We ran DD-PBE0 on HSE06 geometries on a substitutional Na impurity at the Ga site in alpha-GaN (charge 0, spin 1, about Cs symmetry, nucleus: Ga with 4 N at 1.87 to 1.98 Å, 3.96 Å from the atom with the most spin) and found that its nuclear quadrupole coupling constant (NQCC) of gallium-69 is -18.2 MHz and its net spin within the atom's Voronoi cell is -0.002 electrons. We ran HSE06 hybrid DFT on a substitutional F impurity at the O site complexed with a vacancy on the Ga sublattice in β-Ga2O3 (charge -1, spin 1/2, on the Ga site with 4 O at a mean 1.84 Å and the O site with 3 Ga at a mean 1.91 Å, about Cs symmetry, nucleus: Ga with 4 O at 1.83 to 1.87 Å, 3.23 Å from the atom with the most spin, mean of 2 alike) and found that its nuclear quadrupole coupling constant (NQCC) of gallium-69 is 15.7 MHz, its electric field gradient asymmetry parameter is 0.60 and its net spin within the atom's Voronoi cell is -0.001 electrons. When Mn on Ga's site in InGaZnO4 (P2/m) (Ga and Zn ordered in rows, charge +1, spin 3/2, about Cs symmetry, nucleus: Ga with 5 O at 1.86 to 2.17 Å, 3.36 Å from the atom with the most spin, mean of 2 alike) is calculated with DD-PBE0 on HSE06 geometries, the nuclear quadrupole coupling constant (NQCC) of gallium-69 is 10.7 MHz and the net spin within the atom's Voronoi cell is 0.007 electrons.